Computed values

1. gas-phase dissociative ionization e⁻ + ReO(NMe2) → Re(NMe2)⁺ + O + 2 e⁻: CCSD(T)//ωB97X-D3(BJ) (remark: not checked against measurements; a large triples correction; a ground state's spin is unsure) thermochemical threshold energy at 0 K 13.74 eV
2. HF-induced splitting of the Si–N bond in a water-solvated silicon nitride cluster (Si(NH2)(OH)2-NH2), 3 further explicit waters, etchant at 1 mol/L, associative path: ωB97M-V/SMD//B3LYP-D4 (remark: this method missed its lab check; ωB97M-V's Si-N barriers are far below those from measured etch rates) Gibbs energy barrier at 25 °C (largest rise from the reactants or any minimum reached first) 24.0 kJ/mol, log10 of the Eyring rate per bond in s⁻¹ (25 °C, 1 mol/L of etchant) 8.6
3. the reaction MoO2(NH2)Br2* → MoO2(HBr)(NH)Br* on Mo/N-terminated β-Mo2N(001): harmonic transition-state theory on rev-vdW-DF2 (remark: this method missed its lab check on barriers) log10 of the forward rate constant in s⁻¹ (200 °C) -1.4, log10 of the forward rate constant in s⁻¹ (300 °C) 1.2, log10 of the forward rate constant in s⁻¹ (400 °C) 3.0, log10 of the backward rate constant in s⁻¹ (300 °C) 12.5
4. Cu5As2 (Ibam), r2SCAN structure, axes c < a < b: r2SCAN ballistic conductance per area (across the (001) plane) 0.528 ×10¹⁵ S/m², ballistic conductance per area (across the (100) plane) 0.558 ×10¹⁵ S/m², ballistic conductance per area (across the (010) plane) 0.545 ×10¹⁵ S/m², ballistic conductance per area (across the (110) plane) 0.555 ×10¹⁵ S/m², ballistic conductance per area (across the (101) plane) 0.546 ×10¹⁵ S/m², ballistic conductance per area (across the (011) plane) 0.523 ×10¹⁵ S/m²
5. W(110)–amorphous SiO2–W(110) junction with O added at an areal density of 1.8 nm⁻², model's only W atom bonded to eight W and three O in the electrode in a stack: PBEsol on r2SCAN geometries (remark: atoms' shifts narrowly missed their lab check; one small model of the interface; the stack has a lower, rebuilt form) initial-state W 4f binding-energy shift (relative to the mean line inside the electrode) 0.74 eV
6. antipolar orthorhombic (Pbca) HfO2 doped with 3.12 cat.% Sr, charge-compensated by oxygen vacancies on 1.56% of the O sites, stress-free, one quasi-random Hf31SrO63 cell: r2SCAN (remark: not checked against measurements) shortest edge of the pseudocubic cell 5.013 Å, middle edge of the pseudocubic cell 5.091 Å, longest edge of the pseudocubic cell 5.247 Å
7. amorphous indium-zinc oxide (1:2 In:Zn), O atom (bonded to 4 Zn; 3.04 Å from the defect) at interstitial H (charge -1; as a hydroxyl; nearest metals Zn at 2.3 Å, Zn at 2.4 Å, Zn at 2.5 Å, In at 2.8 Å and Zn at 3.0 Å): r2SCAN (remark: not checked against measurements; a learned potential made the glass; metals trap two of the electrons, and in HSE06 such forms are almost never as stable as charge +1; without the cell's charged background, about 0.2 eV higher per unit of positive charge; with the core hole its sign may differ) initial-state O 1s binding-energy shift (relative to its element's mean in the defect-free film) 0.03 eV, initial-state O 1s binding-energy shift (relative to the same atom without the defect) -0.14 eV
8. cyclo-[CCCHCHCH] on Al-terminated RuAl(100): RPBE//rev-vdW-DF2 (remark: the same calculation in rev-vdW-DF2 missed its lab check) formation energy (against CH4(g) and H2(g)) 6.84 eV
9. α-quartz SiO2 (P3221), P substitutional on O (P_O), in its lowest form at each charge: DD-r2SCAN (remark: the spin is unsure; the supercell may bias an open shell's anisotropy; not checked against measurements) slope of the formation energy with tensile biaxial strain in the (001) plane (charge +1, Fermi level at the valence band top) -83 meV/%, slope of the formation energy with tensile strain under uniaxial stress along [100] (charge +1, Fermi level at the valence band top, minimum over orientations) -86 meV/%, slope of the formation energy with tensile strain under uniaxial stress along [100] (charge +1, Fermi level at the valence band top, maximum over orientations) -5 meV/%
10. reaction Al(iPr-amd)I2* → Al(iPr-amd)I* + I* on Al/Co-terminated CoAl(110), iPr-amd: N,N'-diisopropylacetamidinate: rev-vdW-DF2 (remark: this method missed its lab check; an adsorbate has partly split; the program warned about an electronic state) activation barrier from the adsorbed reactant 0.21 eV
11. gaseous GeH2Br⁻, singlet, anion of: bromogermyl radical: ωB97X-D3(BJ) harmonic wavenumber (mode 1 of 6 in ascending order) 214 cm-1, harmonic wavenumber (mode 2 of 6 in ascending order) 616 cm-1, harmonic wavenumber (mode 3 of 6 in ascending order) 650 cm-1, harmonic wavenumber (mode 4 of 6 in ascending order) 915 cm-1, harmonic wavenumber (mode 5 of 6 in ascending order) 1835 cm-1, harmonic wavenumber (mode 6 of 6 in ascending order) 1837 cm-1
12. diamond cubic Si, Pd substitutional (Pd_Si), charge +1, spin 1/2, about C3v symmetry, nucleus: Si with 4 Si at 2.35 to 2.36 Å, 3.76 Å from the atom with the most spin, mean of 3 alike: r2SCAN on HSE06 geometries (remark: the isotropic part lacks core polarization) isotropic ²⁹Si hyperfine coupling a -23.3 MHz, axial ²⁹Si hyperfine coupling b (A∥ = a + 2b) -4.44 MHz
13. atomic Cl on the Si-terminated tetragonal WSi2(112) surface, 1.2 Cl atoms/nm², most stable site: rev-vdW-DF2 vibrational frequency of Cl in the fixed host (lowest of three modes) 72 cm⁻¹, vibrational frequency of Cl in the fixed host (middle of three modes) 82 cm⁻¹, vibrational frequency of Cl in the fixed host (highest of three modes) 315 cm⁻¹
14. hexafluorobutadiene adsorbed on bare AlN(10-10), coverage 1.08 per nm², intact: HSE06-D3//r2SCAN+rVV10 (remark: not checked against measurements; at best metastable, as a reacted form is lower in r2SCAN+rVV10) adsorption energy (negative if bound) -2.96 eV
15. hydrogenated amorphous silicon nitride (SiN:H) with 20% H (modelled as Si44N62H26), one Ne atom, at one cell's lowest site, centred 2.12 Å from the nearest atom of the undisturbed glass, closest contact Ne to H 2.16 Å: rev-vdW-DF2 on r2SCAN+rVV10 geometries (remark: not checked against measurements; the glass is a bond-switching model) solution energy (from the free gas, negative if bound) 0.11 eV
16. cubic InP (F-43m), Li substitutional on In (Li_In), charge -2, no free-carrier scattering, 1e20 defects/cm³: PBEsol (partly with r2SCAN force constants) + T-matrix and Boltzmann transport (remark: the same calculation in r2SCAN missed its lab check on dopants that give free carriers; the defect's scattering is probably a little low; the change in the bonds probably reaches beyond the atoms calculated) mean phonon-defect scattering rate (0.5 THz) 0.15 ns⁻¹, mean phonon-defect scattering rate (1 THz) 3.5 ns⁻¹, mean phonon-defect scattering rate (1.5 THz) 30 ns⁻¹, mean phonon-defect scattering rate (2 THz) 59 ns⁻¹, mean phonon-defect scattering rate (3 THz) 220 ns⁻¹
17. clean Mo(110), butanal adsorbed, 1.12 nm² cell: transition-state theory on rev-vdW-DF2//r2SCAN+rVV10 (remark: this method missed its lab check on desorption) Arrhenius activation energy of molecular desorption (250 °C) 2.29 eV, log10 of the rate constant of molecular desorption in s⁻¹ (150 °C) -8.6, log10 of the rate constant of molecular desorption in s⁻¹ (250 °C) -3.4, log10 of the rate constant of molecular desorption in s⁻¹ (350 °C) 0.1, log10 of the rate constant of molecular desorption in s⁻¹ (450 °C) 2.7
18. amorphous InGaZnO4 of low density (5.24 g/cm³), O atom (bonded to 1 Ga and 2 Zn at 1.80 to 1.92 Å), defect-free, quenched sample 8: HSE06 on r2SCAN geometries (remark: such values missed their lab check; a learned potential made the glass) quadrupole coupling C_Q of ¹⁷O -4.47 MHz
19. amorphous HfO2 surface bearing 6.7 OH groups per nm², tetrakis(dimethylamido)molybdenum adsorbed, 1.19 nm² cell: rev-vdW-DF2//r2SCAN+rVV10 (remark: not checked against measurements; a structure isn't fully relaxed; one patch of a glass that a learned potential made) molecular adsorption energy (negative if bound) -0.99 eV
20. B-O bond-breaking reaction in wet etching of borosilicate glass (modeled as a BF2-OSi(OH)3 cluster) by aqueous HF2⁻, 3 further explicit waters, etchant at 1 mol/L, associative path: r2SCAN-D4/SMD//B3LYP-D4 (remark: this method missed its lab check; the change with temperature is unreliable; rough, as its top isn't a saddle; a lower path may exist) log10 of the Eyring rate per bond in s⁻¹ (80 °C, 1 mol/L of etchant) -3.6
21. aqueous conversion of [Mg(NH2OH)(H2O)5]²⁺ (octahedral, singlet, ligand bound by 1 O on N, protonated at amine N) to [Mg(NH2OH)(H2O)5]²⁺ (octahedral, singlet, ligand bound by 1 amine N, protonated at O on N), ligand, in any protonation state: hydroxylamine: r2SCAN-D4/SMD//B3LYP-D4 with no outer waters (remark: not checked against measurements) standard Gibbs energy change at 25 °C -0.3 kJ/mol
22. gas-phase reaction TiCl3(OtBu) → TiCl3 + OtBu: ωB97M(2)//PBE0-D3(BJ) (remark: not checked against measurements) bond dissociation enthalpy at 298 K 422.9 kJ/mol
23. a-Si3N4 with 4.3 NH2/nm² and 4.3 NH/nm², MoO2Cl2 adsorbed on a full inhibitor layer of CF3COOH (bound by CF3COOH + NH2* → C2O2F3* + NH3; 3.4 per nm²), less one molecule per cell,, 1.16 nm² cell: rev-vdW-DF2//r2SCAN+rVV10 (remark: not checked against measurements; one patch of a glass that a learned potential made; the slab has a lower form) molecular adsorption energy (negative if bound) -0.78 eV
24. amorphous In-Ga-Zn oxide (In:Ga:Zn = 5:1:3), Ga atom (bonded to 4 O; 2.76 Å from the defect) at interstitial H (charge +1; as a hydroxyl; nearest metals Zn at 2.4 Å, In at 2.7 Å, Ga at 2.8 Å, In at 2.8 Å and Zn at 3.0 Å): HSE06 on r2SCAN geometries (remark: such values missed their lab check; a learned potential made the glass) quadrupole coupling C_Q of ⁷¹Ga 12.7 MHz